Simulation summary

Crystal  System  Functional  Remark  Intensity-weighted average harmonic wavenumber [cm⁻¹]
a-SiO2 with 4.1 surface OH sites per nm²  band of the antisymmetric C-H stretch of CH3 bonded to Si (4 modes per cell) at the reacting site after the step O-H* + SiMe3(OMe) → O-SiMe2(OMe)* + CH4, A_cell = 1.5 nm²  PBEsol  such values missed their lab check in r2SCAN+rVV10; one small patch, and a learned potential made the glass; the product may have lower forms  3043